Simulation summary

| Formula | Symmetry | Case | Method | Remark | Result |
|---|---|---|---|---|---|
| Ge(100)-(2×1), with one Br on each dimer atom | - | etch step (*Ge)2GeBr2 → the surface without it + GeBr2(g) (GeBr2 leaving; once the site has reacted with 1 Br2), 1.28 nm² cell | RPBE//r2SCAN+rVV10 | not checked against measurements; includes the strain of a crowded layer; one ligand starts as a bridge to another atom; other bonds change too | ΔE (adsorbed products, before desorption) -1.59 eV |
| CH3CH(CH3)OH adsorbed on Mo(110) precovered with 2.3 acac per nm² | - | 1.75 nm² cell, acac: acetylacetonate | optB88-vdW//rev-vdW-DF2 | the same calculation in rev-vdW-DF2 missed its lab check on clean surfaces; the layer has a lower arrangement that the search missed; the clean surface's cell may differ in width | change in E_ads with respect to the pristine surface (positive = less strongly bound) 0.42 eV |
| gaseous Ti(NEt2)4⁺ | - | doublet, cation of: tetrakis(diethylamido)titanium | ωB97X-D3(BJ) | - | smallest titanium–nitrogen internuclear separation (central atom to ligand) 1.860 Å; center-to-ligand d_max(Ti–N) 2.137 Å; minimum N-Ti-N angle 102 °; largest nitrogen–titanium–nitrogen bond angle 121 ° |
| near-interfacial In_i defect in an a-HfO2/a-InGaZn4O7 stack | - | 4.4 Å into the amorphous InGaZn4O7 from interface 1, bonded to 5 O at charge +3 | TASK | one site in one model; shallow levels aren't counted; includes a wider rearrangement of the stack; the defect moves or rebonds away from this site | stable defect charge from VBM to CBM of amorphous InGaZn4O7 3 e |
| single hafnium adatom at an A-type step, with its square microfacet, on Ag(111) | - | - | transition-state theory on PBEsol with r2SCAN+rVV10's prefactor | the same calculation in r2SCAN+rVV10 missed its lab check on barriers; the adatom is metastable, as it's lower once it enters or rearranges the surface; only a scale, as the barrier is under 3 kT | adatom jump rate per path on the terrace at 25 °C 1.1e+11 s⁻¹; adatom jump rate per path on the terrace at 100 °C 1.9e+11 s⁻¹; adatom jump rate per path on the terrace at 250 °C 3.3e+11 s⁻¹; adatom jump rate per path on the terrace at 400 °C 4.5e+11 s⁻¹ |
| Mo(110)/a-Al2O3/Mo(110) MIM structure with 6.2 added oxygen atoms per nm² | - | O atom (bonded to 3 Al at 1.76 to 1.94 Å; 2.7 Å from the defect's centre; 3.6 Å into the amorphous Al2O3 from the electrode's outer plane) at interstitial Cl (2.2 Å into the amorphous Al2O3 from the electrode's outer plane) in a stack | r2SCAN ΔSCF | atoms' shifts narrowly missed their lab check; one small model of the interface; the stack has a lower, rebuilt form; includes a wider rearrangement of the stack | ΔBE (O 1s, same atom, with defect minus without) -0.89 eV |
| reactant complex of the gas-phase ligand exchange NiCl2 + SiH3N(CH3)2 → Ni(N(CH3)2)Cl + SiH3Cl | - | spin multiplicity 3 | PW6B95-D3(BJ)//ωB97X-D3(BJ) | not checked against measurements | relative enthalpy ΔH at 298 K (isolated reactants taken as zero) -112.7 kJ mol⁻¹ |
| reaction Zr(N(CH3)2)4(g) + 3 Al(C2H5)3(g) → ZrAl3(s) + 4 CH3NCH2(g) + 9 C2H4(g) + 13/2 H2(g) | - | - | r2SCAN+rVV10//rev-vdW-DF2 | this method missed its lab check, putting depositions too far uphill | ΔEel for the reaction 13.96 eV; ΔG_rxn (200 °C, each gas at 1 bar) 2.43 eV; ΔG_rxn (300 °C, each gas at 1 bar) 0.43 eV; ΔG_rxn (400 °C, each gas at 1 bar) -1.57 eV |
| gaseous CoCp(C2Me2)(CO) | - | name: (2-butyne)(carbonyl)(cyclopentadienyl)cobalt | ωB97X-D3(BJ) | - | q_Hirshfeld(Co) 0.04 e; Hirshfeld partial charge on the cyclopentadienyl (Cp) ligand -0.01 e; Hirshfeld charge on the 2-butyne ligand 0.00 e; charge on the carbonyl ligand from Hirshfeld population analysis -0.03 e |
| TiSi | Pnma | randomly placed Ti atoms on Si sites, 24% Si-site defects, equivalent to 12.0 in every 100 lattice sites, spins initialized ferromagnetically | DFT (PBEsol) | the lattice partly rebuilt itself on relaxing; a cell changed shape, which a film might not allow; relaxed without spin | minimum Si–Si nearest-neighbor distance 2.35 Å; shortest Si–Ti distance 2.42 Å; minimum Ti–Ti nearest-neighbor distance 2.42 Å |
| a shorted capacitor of polar (Pca21) Hf0.5Zr0.5O2 (001) between Ti-ended TiN(111) electrodes | - | 8 cation planes thick, ordered alloy, rock-salt TiN strained to fit the film, abrupt single-domain model, polarization counted from cubic fluorite, with 1/2 O removed and 1/2 N added for each outermost cation at its top interface, at the bottom electrode | r2SCAN+rVV10 | this method missed its lab check; includes any change in the interface's bonding | change in electron Schottky barrier height on polarization reversal (P away from minus toward the electrode) 0.59 eV; λ_eff of the electrode/film interface 0.054 Å |
| α-cristobalite SiO2(101) with a single-silanol density of 4.9 nm⁻² | - | reaction Al-O-H* + GaMe3 → Al-O-GaMe2* + CH4 (next cycle's ligand exchange; following O-H* + AlMe3 → O-AlMe2* + CH4 and then O-AlMe2* + H2O → O-AlMe(OH)* + CH4 and then O-AlMe(OH)* + H2O → O-Al(OH)2* + CH4; the grafted Al is bonded to one O and one OH of the surface), cell area 1.63 nm² | r2SCAN+rVV10 | the reference surface relaxed to a lower form; the starting fragment isn't quite the equation's; charges from the smooth valence density | q_Bader(reacting Ga) at the TS 1.39 e; q_Bader(reacting C) at the TS -0.46 e |